Simulation summary

Calculations on O-vacancy-assisted migration of O-site F in m-HfO₂ (path: the lowest for long-range travel within one plane, charge +1) with HSE (remark: a rival form or path lies close; not checked against measurements) yield a lowest principal value of the saddle's elastic dipole less the ground state's orientation average (positive if it expands the crystal) of -7.8 eV, a middle principal value of the saddle's elastic dipole less the ground state's orientation average (positive if it expands the crystal) of -0.5 eV and a highest principal value of the saddle's elastic dipole less the ground state's orientation average (positive if it expands the crystal) of 5.7 eV.